PBE0-D3(BJ)//ωB97X-D3(BJ) predicts that the gas-phase dissociative electron attachment e⁻ + ZrCl2(NMe2) → ZrCl(NMe2) + Cl⁻ (remark: not checked against measurements; a ground state's spin is unsure) has a thermochemical threshold energy at 0 K of 1.85 eV.
LAK on r2SCAN geometries gives an O atom (neighbours Zn at 1.93 Å (which has 4 O), In at 2.09 Å (6 O), In at 2.22 Å (6 O); 3.24 Å from the defect) at an O vacancy (charge +1; the missing O was bonded to 1 In and 2 Zn; nearest metals Zn at 1.9 Å, In at 2.0 Å, Zn at 2.4 Å, Zn at 2.8 Å and In at 3.4 Å) in non-crystalline In–Ga–Zn oxide with [In]:[Ga]:[Zn] = 1:1:2 (remark: not checked against measurements; a learned potential made the glass; this form is never the stable one in HSE06) an isotropic ¹⁷O hyperfine coupling of -43.2 MHz, a principal ¹⁷O hyperfine value (smallest in size) of -32.5 MHz, a principal ¹⁷O hyperfine value (middle in size) of -32.7 MHz and a principal ¹⁷O hyperfine value (largest in size) of -64.5 MHz.
PBEsol ΔSCF on r2SCAN+rVV10 geometries predicts that a Ti atom (in C6H18N3Ti; bonded to 3 N, and to Si of the surface) of the adsorbed product of the step Si-H* + Ti(NMe2)4 → Si-Ti(NMe2)3* + HNMe2 on (2×1)-reconstructed Si(100) surface with each dimer atom capped by one H (coverage = 0.85/nm2) (remark: its lab check passed, but had no case like this; its calibration, in a metal, may not carry over; the product may have lower forms; less sure for a transition metal in a compound) has a core-level Ti 2p3/2 binding energy (from the vacuum level of the adsorbate-free surface, calibrated to one measured line) of 460.04 eV.
transition-state theory on rev-vdW-DF2//r2SCAN+rVV10 predicts that the reaction Mo(CO)6 → Mo(CO)5* + CO at a full inhibitor layer of benzotriazole (bound by benzotriazole + OH* → C6H4N3* + H2O; 2.1 per nm²), less one molecule per cell, on a-SiO₂ with a surface OH coverage of 4.1 per nm² (at a gas pressure of 10 Pa, in a 1.45 nm² simulation cell) (remark: not checked against measurements; one patch of a glass that a learned potential made; the reference layer relaxed to a lower form; the slab has a lower form; with estimated vibrations) has a Arrhenius activation energy of the reaction from the adsorbed state (250 °C) of 1.31 eV, a log10 of the rate constant of the reaction from the adsorbed state in s⁻¹ (250 °C) of 0.3, a log10 of the reverse rate constant in s⁻¹ (250 °C) of 7.0, a Arrhenius activation energy of desorption of the gaseous product (250 °C) of 0.16 eV, a log10 of the rate constant of desorption of the gaseous product in s⁻¹ (250 °C) of 11.9 and a log10 of the reaction probability per collision (250 °C) of -12.4.
r2SCAN+rVV10//rev-vdW-DF2 gives the decomposition of adsorbed Si₃H₈ to adsorbed SiH₃SiHSiH₃ and adsorbed H on the silicon-terminated (101̄1) face of hexagonal MoSi₂ (remark: not checked against measurements) a reaction energy (each species adsorbed separately) of -1.40 eV.
ωB97M-V/SMD//B3LYP-D4 with 12 explicit outer waters plus a DLPNO-CCSD(T) correction found without them predicts that the aqueous-phase conversion of [NbO(O₂)(OH)₂(H₂O)₂]⁻ to [NbO(O₂)(OH)₃(H₂O)]²⁻ with release of H⁺ (ligand, in any protonation state: peroxide) (remark: the same calculation in ωB97M-V/SMD missed its lab check; the method's mean absolute error on like measurements is 1.9 log units) has a pKa at 25 °C of 10.6.
scalar-relativistic PBE0 gives the isolated neutral B–Cr diatomic system (lowest state found, referenced to the free atoms) (remark: not checked against measurements) an interaction energy (0.35 Å apart) of 742.9 eV, an interaction energy (0.4 Å apart) of 531.9 eV, an interaction energy (0.45 Å apart) of 393.3 eV, an interaction energy (0.5 Å apart) of 295.9 eV, an interaction energy (0.6 Å apart) of 167.4 eV and an interaction energy (0.7 Å apart) of 93.35 eV.
PBE0-D3(BJ)/SMD//B3LYP-D4 gives the aqueous cleavage of the Si-O bond of Si(OH)3-OC2H5 (a cluster model of deposited SiO2) by HF2⁻ (3 further explicit waters, etchant at 1 mol/L, an alternative to the lowest path found, associative path) (remark: this method missed its lab check) a Gibbs energy barrier at 25 °C (largest rise from the reactants or any minimum reached first) of 52.5 kJ/mol.
r²SCAN gives an O atom (of a hydroxyl; neighbours Zn at 1.99 Å (which has 4 O), In at 2.19 Å (4 O), In at 2.35 Å (6 O); H at 1.010 Å; 1.01 Å from the defect) at an O vacancy holding two H (charge +2; as one H on metal and a hydroxyl; the missing O was bonded to 2 In and 1 Zn; nearest metals Zn at 1.9 Å, In at 2.0 Å, In at 2.3 Å, In at 3.2 Å and In at 3.4 Å) in a-InZnO (In:Zn = 1:1) (remark: such values missed their lab check; a learned potential made the glass) a quadrupole coupling C_Q of ¹⁷O of -3.98 MHz and a field-gradient asymmetry η of 0.49.
HSE06 on r2SCAN+rVV10 geometries predicts that wurtzite-structure GaN with 16.7% of its cation sites occupied by Y ((0001) film biaxially strained by -3%, one Ga₄₀Y₈N₄₈ SQS, P reversal in 48 f.u., lowest path found, path unconstrained) has a computed band gap (at the transition state) of 3.1 eV.
B2GP-PLYP-D3(BJ)//ωB97X-D3(BJ) predicts that the gas-phase dissociative electron attachment e⁻ + TaF4(OtBu) → TaF3(OtBu)⁻ + F (remark: not checked against measurements) has a thermochemical threshold energy at 0 K of 4.71 eV.
ωB97M-V/SMD//B3LYP-D4 with no outer waters predicts that aqueous [Sr(C5H7O2)(H2O)6]⁺ (dodecahedral, singlet, ligand bound by 2 carbonyl O; ligand, in any protonation state: acetylacetonate) has a lowest Wiberg bond order from Sr to the ligand's carbonyl O of 0.05, a highest Wiberg bond order from Sr to the ligand's carbonyl O of 0.07, a lowest Wiberg bond order from Sr to water of 0.04 and a highest Wiberg bond order from Sr to water of 0.05.
PBEsol ΔSCF on r2SCAN+rVV10 geometries predicts that an O atom (in C5CrO5; bonded to C, and to Ru of the surface; one of 2 alike) of reacted Cr(CO)6 (split into C5CrO5 (on Al and Ru) and CO (on Al and Ru)) on bare RuAl(110) (coverage 1.00 per nm²) (remark: its lab check passed, but had no case like this; other products may be lower) has a core-level O 1s binding energy (from the Fermi level, calibrated to one measured line) of 530.94 eV.
transition-state theory on rev-vdW-DF2//r2SCAN+rVV10 gives the reaction HfCp(NMe2)3 → Hf(C5H5)(NMe2)2* + NMe2* (HfCp(NMe2)3 = (cyclopentadienyl)tris(dimethylamido)hafnium) at a full inhibitor layer of isopropanol (bound by iPrOH → C3H7O* + ½ H2; 4.0 per nm²), less one molecule per cell, on bare W(110) (1.48 nm² cell, gas at 10 Pa) (remark: not checked against measurements; an unconfirmed saddle; the inhibitors move aside, over an unknown barrier; with estimated vibrations) a log10 of the rate constant of the reaction from the adsorbed state in s⁻¹ (250 °C) of -15.8.
HSE06 ΔSCF on r2SCAN+rVV10 geometries gives an I atom (bonded to Ti) of intact adsorbed TiI4 on amorphous Al₂O₃ surface at a coverage of 7.2 OH per nm² (coverage = 0.90/nm2) (remark: not checked against measurements; one small patch, and a learned potential made the glass; the surface is metastable, as it has a lower form; partly dissociated, with a bond stretched by over 18%; a bond of the surface opens) a core-level I 3d5/2 binding-energy shift (relative to I bonded to Ti in gaseous titanium tetraiodide) of -2.79 eV.
LAK gives an O vacancy in a stack of amorphous Al2O3 between TaN(001) electrodes (8.8 Å from the electrode's outer plane at interface 2, in the amorphous Al2O3, at a site bonded to 3 Al, 8.0×10¹³ per cm²) (remark: one site in one model; includes another atom's leaving its site; includes a wider rearrangement of the stack; not checked against measurements) a formation energy at the electrode's Fermi level (against O2 molecules) of 6.06 eV and an energy to move this site's O to the nearer interface (negative if favourable) of 0.55 eV.
r²SCAN predicts that ruthenium in an interstitial position (Ruᵢ) in alpha-GaN (most stable geometry for each charge state) (remark: not checked against measurements) has a relaxation volume (charge +2, Fermi level at the valence band top) of 14.3 Å³, a relaxation volume (charge +2, Fermi level at the conduction band bottom) of 25.8 Å³, a slope of the formation energy with tensile biaxial strain in the (001) plane (charge +2, Fermi level at the valence band top) of -401 meV/% and a slope of the formation energy with tensile strain under uniaxial stress along [100] (charge +2, Fermi level at the valence band top) of -135 meV/%.
transition-state theory on optB88-vdW//r2SCAN+rVV10 predicts that HfCl4 adsorbed on a full inhibitor layer of trimethoxy(phenyl)silane (bound by SiPh(OMe)3 + H* → SiC8H11O2* + CH4O; 2.5 per nm²), less one molecule per cell, on a-HfO₂ with a surface OH coverage of 6.7 per nm² (1.19 nm² surface unit cell) (remark: not checked against measurements; one patch of a glass that a learned potential made; the reference layer relaxed to a lower form; with estimated vibrations) has a Arrhenius activation energy of molecular desorption (250 °C) of 2.49 eV, a log10 of the rate constant of molecular desorption in s⁻¹ (150 °C) of -11.4, a log10 of the rate constant of molecular desorption in s⁻¹ (250 °C) of -5.7 and a log10 of the rate constant of molecular desorption in s⁻¹ (350 °C) of -1.8.
transition-state theory on r2SCAN+rVV10 gives the reaction TaCl5 → TaCl4* + Cl* at a full inhibitor layer of aniline (bound by aniline → C6H6N* + ½ H2; 1.9 per nm²), less one molecule per cell, on clean (0001) facet of Ru (at a gas pressure of 10 Pa, in a 1.57 nm² simulation cell) (remark: not checked against measurements; with estimated vibrations) a Arrhenius activation energy of the reaction from the adsorbed state (400 °C) of 0.42 eV, a log10 of the prefactor of the reaction from the adsorbed state in s⁻¹ (400 °C) of 13.2, a log10 of the rate constant of the reaction from the adsorbed state in s⁻¹ (400 °C) of 10.1, a log10 of the reverse rate constant in s⁻¹ (400 °C) of 5.9 and a log10 of the forward rate per site in s⁻¹, ignoring the reverse reaction (400 °C) of 4.0.
harmonic transition-state theory on optB88-vdW//rev-vdW-DF2 predicts that Ti₅Si₃(0001), Si/Ti-terminated: CN* → C* + N* (remark: the same calculation in rev-vdW-DF2 missed its lab check on barriers; the program warned about an electronic state) has a log10 of the forward rate constant in s⁻¹ (200 °C) of -2.8, a log10 of the forward rate constant in s⁻¹ (300 °C) of 0.0 and a log10 of the forward rate constant in s⁻¹ (400 °C) of 1.9.
ωB97X-D3(BJ) predicts that gaseous NiCl2(NHMe2)⁻ (doublet, anion of: dichloro(dimethylamine)nickel) has a highest Hirshfeld spin population on one Cl atom of 0.02 and a Hirshfeld spin population on the dimethylamine ligand of 0.03.
r²SCAN gives a vacancy of O next to a vacancy of O in InGaZnO4 (space group P2/m) (with its cations ordered, in its lowest form at each charge) (remark: not checked against measurements) a relaxation volume (charge +2, Fermi level at the valence band top) of 6.1 Å³, a relaxation volume (charge +2, Fermi level at the conduction band bottom) of 12.4 Å³, a slope of the formation energy with tensile biaxial strain in the (001) plane (charge +2, Fermi level at the valence band top) of 171 meV/% and a slope of the formation energy with tensile strain under uniaxial stress along [100] (charge +2, Fermi level at the valence band top) of -43 meV/%.
PBEsol on rescaled r2SCAN geometries predicts that a free-standing 1.7 nm thick (001) film of TiSi2 (space group Fddd) (with a the shortest axis and c the longest, 8 atomic layers, with 5.1 O atoms/nm² adsorbed in an ordered layer on the top face) (remark: not checked against measurements) has an adsorption energy per O atom (against ½ O2, negative if bound, without zero-point energy) of -3.60 eV.
LAK ΔSCF on r2SCAN geometries predicts that a Ga atom (neighbours O at 1.88, 1.89, 1.99 and 2.23 Å; H at 1.64 Å; nearest metal Zn at 2.93 Å; 1.64 Å from the defect) at an O vacancy holding one H (charge -1; as H on metal; the missing O was bonded to 1 In, 1 Ga and 1 Zn; nearest metals In at 2.2 Å, In at 2.6 Å, Ga at 3.3 Å, Zn at 3.6 Å and Ga at 3.8 Å) in non-crystalline In–Ga–Zn oxide with [In]:[Ga]:[Zn] = 2:1:1 (remark: not checked against measurements; a learned potential made the glass; it may ionize in a larger cell; metals trap two of the electrons, and in HSE06 such forms are almost never as stable as charge +1; includes a lasting rearrangement of the glass; without the cell's charged background, about 0.2 eV higher per unit of positive charge) has a core-level Ga 2p binding-energy shift (relative to its element's mean in the defect-free film) of -0.45 eV.
DD-RSH-CAM gives silver in an interstitial position (Agᵢ) in hexagonal BN (remark: a lower state may be missing; a charge may not be stable; this method missed its lab check on levels) a zero phonon line (hole capture at charge 0) of 5.15 eV, a relaxation energy (hole capture at charge 0) of 0.86 eV, a mean phonon energy (hole capture at charge 0) of 93 meV, a classical barrier to nonradiative capture (hole capture at charge 0) of 5.37 eV, an emission peak if radiative (hole capture at charge 0) of 4.29 eV and an emission width at 300 K (hole capture at charge 0) of 0.68 eV.
detailed balance with unit sticking on RPBE//rev-vdW-DF2 gives Rh(211) with adsorbed cyclo-CH₂CH₂CH₂CHCH (remark: the same calculation in rev-vdW-DF2 missed its lab check on binding energies) a log10 of the desorption rate constant in s⁻¹ (200 °C) of 10.2, a log10 of the desorption rate constant in s⁻¹ (300 °C) of 11.4 and a log10 of the desorption rate constant in s⁻¹ (400 °C) of 12.2.
harmonic transition-state theory on optB88-vdW//rev-vdW-DF2 predicts that the reaction AlH(CH3)2Cl* → Al(CH3)2Cl* + H* on Al/Rh-terminated RhAl(110) (remark: the same calculation in rev-vdW-DF2 missed its lab check on barriers) has a log10 of the backward rate constant in s⁻¹ (300 °C, per site at unit coverages) of 12.9.
scalar-relativistic r2SCAN predicts that the isolated neutral I–Au diatomic system (lowest electronic state found, unrestricted calculation) has a net number of unpaired spins (1.8 Å apart) of 0.00, a net number of unpaired spins (2 Å apart) of 0.00, a net number of unpaired spins (2.2 Å apart) of 0.00 and a net number of unpaired spins (2.4 Å apart) of 0.00.
HSE06 predicts that polar orthorhombic (Pca21) HfO2 with Te on 3.12% of the cation sites (stress-free, one quasi-random Hf31TeO64 cell) (remark: not checked against measurements) has a computed band gap (counting any defect levels) of 4.9 eV.
LDA gives a perovskite (SrTiO₃)_4 cell with N occupying 2 of the O positions and 1 more left vacant (most favorable arrangement found, cell and ions relaxed, space group P1, pseudo-cubic axes with a ≤ b ≤ c, monodomain fixed-strain response at 0 K) (remark: the same calculation in r2SCAN+rVV10 missed its lab check; the cell is polar, so this may be a frozen ferroelectric's response; omits the quantum motion that keeps real SrTiO3 non-polar) a lowest principal static permittivity of 51.0, a middle principal static permittivity of 56.0 and a highest principal static permittivity of 65.0.
RPBE//rev-vdW-DF2 gives the reaction Al(N(CH3)2)Cl2* → AlCl2* + N(CH3)2* on Al/Ir-terminated IrAl(110) (remark: this method puts whole depositions too far uphill) a reaction energy (each species adsorbed separately) of 0.36 eV.
r2SCAN + Boltzmann transport with a constant relaxation time predicts that LaTe₃ (space group No. 63) (geometry optimized at the r²SCAN level, axis convention a < c < b) (remark: this method missed its lab check on Hall coefficients for a constant mean free path; without dispersion, so weakly bound layers or chains may lie too far apart; may not be converged; so anisotropic that a polycrystal's value can lie far from the mean; numerically unsure, as it hardly conducts in one direction) has an ordinary weak-field Hall coefficient at 295 K (negative if electron-like) (field along a) of -9.05 ×10⁻¹⁰ m³/C, an ordinary weak-field Hall coefficient at 295 K (negative if electron-like) (field along b) of 0.589 ×10⁻¹⁰ m³/C, an ordinary weak-field Hall coefficient at 295 K (negative if electron-like) (field along c) of -8.58 ×10⁻¹⁰ m³/C and an ordinary weak-field Hall coefficient at 295 K (negative if electron-like) (averaged over directions) of -5.68 ×10⁻¹⁰ m³/C.